{"compound": "hexagonal La2O3", "space_group": "P-3m1", "system": "vacancy of O, charge -1, spin 1/2, on the O site with 6 La at a mean 2.73 Å, about C3v symmetry, nucleus: La with 6 O at 2.37 to 2.85 Å, 3.72 Å from the atom with the most spin, mean of 3 alike", "method": "DD-PBE0 on HSE06 geometries", "remark": "this charge is never the stable one; the defect's images may have set the spin's place", "net spin on the atom (in its Voronoi cell) [electrons]": 0.078}
{"compound": "Pd + I system (two neutral atoms in free space)", "system": "most stable electronic state found, E = 0 for the dissociated atoms", "method": "scalar-relativistic MP2", "remark": "not checked against measurements", "interaction energy (1.6 Å apart) [eV]": 16.18, "interaction energy (1.8 Å apart) [eV]": 4.637, "interaction energy (2 Å apart) [eV]": 0.300, "interaction energy (2.2 Å apart) [eV]": -1.298}
{"compound": "gaseous Si(iPr)3", "system": "name: triisopropylsilicon", "method": "ωB97X-D3(BJ)", "zero-point energy [eV]": 7.723}
{"compound": "gas-phase dissociative ionization e⁻ + Mg(vinyl)Cl → MgCl⁺ + C2H3 + 2 e⁻", "method": "r2SCAN-D4//ωB97X-D3(BJ)", "remark": "not checked against measurements", "thermochemical threshold energy at 0 K [eV]": 10.53}
{"compound": "LaF3(0001)", "system": "ligand transfer F* + AlCl(CH3)2 → CH3* + AlFCl(CH3), which hands CH3 to a top La atom (originally bonded to 9 F), 1.33 nm² cell", "method": "r2SCAN+rVV10", "length of the new C-La bond in the product [Å]": 2.76}
{"compound": "alpha-quartz SiO2", "space_group": "P3_221, No. 154", "system": "phosphorus dopant on a silicon site neighboring the oxygen vacancy, charge +1, C1 symmetry, local vibrational mode: the only one, mainly a stretch of O-P, in a phonon gap", "method": "HSE06 at r2SCAN's lattice", "remark": "its lab check passed, but had no case like this", "harmonic wavenumber [cm-1]": 1035}
{"compound": "fluorinated monoclinic HfO2(001), with 7.6 bridging F per nm²", "system": "recoil ejection of O from the surface, individual trajectory of oxygen recoiling perpendicularly outward from 0.21 Å below the slab's highest atom, initial kinetic energy 10.74 eV, 2 O–Hf bonds to the surface, 0 K, 1.06 nm² cell", "method": "r2SCAN molecular dynamics", "rise of the O (at 65.53 fs) [Å]": 3.56}
{"compound": "CH3C(ads) on nitrogen-terminated ε-TaN(10-11)", "method": "optB88-vdW//rev-vdW-DF2", "remark": "the same calculation in rev-vdW-DF2 missed its lab check", "formation energy (against CH4(g) and H2(g)) [eV]": 0.76}